Ba3GdLuS6 (R-3c) by r²SCAN+rVV10 => site moments (Gd) 6.98 μB
RhPd2Cu (R3m) by r2SCAN => site moments (Rh) 1.01 μB, site moments (Cu) 0.04 μB
Tl3Pu2TiTe6 (C2/m) by r²SCAN+rVV10 => site moments (Pu) 4.99 μB, site moments (Ti) 0.92 μB
NiCo2Ti3(PO4)6 (R3) by r²SCAN+U => site moments (Ni) -1.73 μB